compound  case  method  remark  energetically favoured charge state with E_F at the top of the GaN valence band [e]  stable charge state for the Fermi level at the GaN conduction band minimum [e]
an N vacancy near the interface of pseudomorphic Al0.5Ga0.5N on GaN(0001)  3.6 Å into the GaN from interface 2, the N face, (000-1), of GaN against Al0.5Ga0.5N, at a site bonded to 4 Ga  TASK  one site in one model; shallow levels aren't counted  1  -1
•N≡Ga3 dangling bond with an added F, near the interface of Al2O3 on GaN(0001)  1.2 Å into the GaN from interface 2, the N face, (000-1), of GaN against Al2O3  HISS  one site in one model; shallow levels aren't counted; a lower structure may be missing; the passivant doesn't stay bonded at the defect; the defect moves or rebonds away from this site; its depth differs with its charge  0.00  -2